DFT results

When ZnAlAsSe (Pmn21) is calculated with HSE06 with spin-orbit coupling where it matters, at 300 K, the m*_DOS,h (HSE06) is 0.65 m₀. We ran HSE06 with spin-orbit coupling where it matters, at 300 K on CuAu-type In0.5Ga0.5As and found that its m*_DOS,h (HSE06) is 0.31 m₀. When LuAP (Pnma) is calculated with HSE06 with spin-orbit coupling where it matters, at 300 K, the m*_DOS,h (HSE06) is 2.08 m₀. We ran HSE06 with spin-orbit coupling where it matters, at 300 K on the copper gold indium telluride Cu3AuIn4Te8 (P1) and found that its m*_DOS,h (HSE06) is 0.50 m₀. We ran HSE06 with spin-orbit coupling where it matters, at 300 K on the indium aluminum bismuth phosphide In3Al8BiP12 (P1) (carriers: holes) and found that its m*_DOS,h (HSE06) is 0.80 m₀. When orthorhombic magnesium germanium nitride (Pna21) is calculated with HSE06 with spin-orbit coupling where it matters, at 300 K, the m*_DOS,h (HSE06) is 1.52 m₀. When Cu2MgSnTe4 (I-42m) is calculated with HSE06 with spin-orbit coupling where it matters, at 300 K, the m*_DOS,h (HSE06) is 0.67 m₀. We ran HSE06 with spin-orbit coupling where it matters, at 300 K on BaCu2SnS4 (P3121) and found that its m*_DOS,h (HSE06) is 1.12 m₀. When TlTeS (P1) is calculated with HSE06 with spin-orbit coupling where it matters, at 300 K, the m*_DOS,h (HSE06) is 0.68 m₀. When ordered ZnTe0.75Se0.25 (P-43m) is calculated with HSE06 with spin-orbit coupling where it matters, at 300 K, the m*_DOS,h (HSE06) is 0.77 m₀.